{"formula": "zinc-blende AlAs", "sg": "F-43m", "case": "Sn substituting for Al, 1 in 27", "xc": "r2SCAN", "unit cell dimension a [Å]": 5.692, "average nearest-neighbor distance at the 4-coordinate dopant site [Å]": 2.617, "relative variation of the volume per atom [%]": 0.710}
{"formula": "Al4PAsSb2", "sg": "Pmm2, orthorhombic", "case": "S replacing As (SAs), 1 in 4", "xc": "r2SCAN", "unit cell dimension a [Å]": 4.157, "b [Å]": 8.344, "c-axis lattice parameter [Å]": 5.810, "average nearest-neighbor distance at the 4-coordinate dopant site [Å]": 2.498, "relative variation of the volume per atom [%]": -0.682}
{"formula": "Bi3Sb3S2Te7", "sg": "P1", "case": "As substituting for Te (site 1 of 7), 1 in 14", "xc": "rVV10", "unit cell dimension a [Å]": 4.318, "b [Å]": 10.32, "c-axis lattice parameter [Å]": 11.56, "average nearest-neighbor distance at the 6-coordinate dopant site [Å]": 3.104, "relative variation of the volume per atom [%]": -1.570}
{"formula": "Ag4Zn5Al", "sg": "P4/mmm, tetragonal", "xc": "PBEsol", "unit cell dimension a [Å]": 2.783, "c-axis lattice parameter [Å]": 19.70, "D_calc [g/cm³]": 8.546, "mean NN distance [Å]": 2.777, "min. internuclear distance [Å]": 2.771}